Simulation summary

## HfTiIr2Co2Zn2 [P-4m2], Mg substituting for Ti, 1 in 4
DFT (PBEsol) results
mean density of states in a window of roughly ±0.4 eV centred on EF: 0.423 states/eV per atom

## MgAl4O7 [C2/c], neutral aluminum-site vacancy (site 1 of 2), 48-atom cell, chemical potentials of the pure elements
DFT (PBEsol) results
formation energy: 12.44 eV

## Sc3As2S [Immm], (010) surface, 5.3 Å film
DFT (PBEsol) results
mean density of states in a window of roughly ±0.2 eV centred on EF: 0.362 states/eV per atom

## YIrGe [Pnma]
DFT (PBEsol) results
volume: 18.3 A^3/atom